First-principles data

HSE06@PBE gives a sheet of gamma-InSe (R3m) (2 layers) an E_vac − E_VBM of 6.0 eV.
r²SCAN+D3(BJ) gives a freestanding sheet of monoclinic AlCl3 (#12) (4-layer slab) an E_vac − E_VBM of 8.1 eV.